Calculated properties

Formula, Symmetry, System, Method, Remark, Result
Fe₁₂P₇Tb₂, No. 6, -, DFT-r2SCAN, 4f levels left out, theoretical band gap E_g 0.00 eV
CaCu2Si2, I4/mmm, (103) surface, DFT-r2SCAN, -, workfunction 3.92 eV
Fe9Ga2O12, P-1, -, r²SCAN+U, -, atomic volume 10.3 A^3/atom
FeSc₆Te₂(10-10) surface, No. 189, -, DFT-r2SCAN, -, surface energy γ 0.79 J/m²
sigma-AlTa₂, -, -, DFT-r2SCAN, -, spin polarization of the current (negative for minority spin) 0.00 %; smallest principal value of the plasma frequency tensor 2.12 eV; highest Drude plasma frequency along any direction 2.58 eV; electron mean free path–resistivity product λρ_0 25.8 10⁻¹⁶ Ω m²; ρ_0λ along the optimal transport axis 20.8 10⁻¹⁶ Ω m²; ρ × λ (worst-case axis) 29.3 10⁻¹⁶ Ω m²
BaFSe, No. 64, temperature: 300, DFT-r2SCAN, -, "highest principal lattice thermal conductivity (LTC) at 300 K from an r2SCAN phonon BTE calculation 1.84 W/mK; average lattice thermal conductivity κ_L at 300 K without isotope scattering (Boltzmann transport equation, r2SCAN) 1.67 W/mK; four-phonon scattering rate of heat-carrying phonons normalized to their total rate at 300 K (Boltzmann equation, r2SCAN functional) 10.4 %; thermal-conductivity-weighted median phonon mean free path at 300 K from r2SCAN BTE calculations 15.2 nm; r2SCAN-BTE κ_l ∥ a at 300 K 1.35 W/mK; b-axis κ_l at T = 300 K obtained by solving the BTE with the r²SCAN functional 1.81 W/mK"
Sb₃Sc₄Se, No. 65, -, "the bands' velocities (r²SCAN, with PBEsol's spin-orbit correction)", -, "unscreened plasma frequency (r2SCAN, spin-orbit corrected where applicable) 3.46 eV"
As₂O₆Sr, No. 193, -, DFT-r2SCAN, -, net spin moment 0.00 μ_B/atom
As2P3Se9, P21/c, -, r²SCAN+rVV10, -, crystal density 4.42 g cm⁻³; energy above the lowest-energy combination of other phases -9 meV atom⁻¹; E_coh 3.03 eV atom⁻¹
Mo₂O₆W, No. 136, -, DFT-HSE06, -, theoretical band gap E_g 1.14 eV
Mg4MnTe4Se, I-4, -, r²SCAN+rVV10, -, atomic volume 31.4 A^3/atom
Ag₂NaZn₃, No. 191, -, DFT-r2SCAN, -, formation energy from the elements -0.06 eV atom⁻¹
Co₇Fe, No. 229, -, DFT-r2SCAN, -, net spin moment 2.04 μ_B/atom
Al₃Ca₂Sn, No. 166, -, DFT-r2SCAN, -, net spin moment 0.00 μ_B/atom
Al₇N₈Y, No. 8, -, "r²SCAN with independent particles and HSE06's gap, at long wavelengths", -, independent-particle birefringence Δn in the long-wavelength limit 0.012; static refractive index in the independent-particle approximation 2.09
Bi2In4O9, Pbam, -, DFT-r2SCAN, -, rigidity modulus 35 GPa; tensile modulus 90 GPa